Computed values

At the GGA-PBEsol level, the Ir-Ni compound Ir5Ni4 in #139 shows a net spin moment of 0.13 μ_B/atom. At the GGA-PBEsol level, RhMnAsO in #59 (spins parallel) (remark: doubtful) shows a spin polarisation of the electronic states near the Fermi level of -13.28 %.